First-principles data

crystal, case, theory, remark, length of the shortest carbon–hydrogen bond [Å], longest C-H bond distance [Å], r(C-N) [Å], z coordinate relative to the highest non-hydrogen atom of the slab without adsorbate [Å]
"dimerized Si(100) (2×1) with a monolayer of H, one on each dimer atom", "C atom (in C4H12N2Sb; bonded to 3 H and N; one of 4 alike) of the adsorbed product of the step Si-H* + Sb(NMe2)3 → Si-Sb(NMe2)2* + HNMe2, at a coverage of 0.85/nm²", r2SCAN+rVV10, the product may have lower forms, 1.09, 1.10, 1.45, 3.4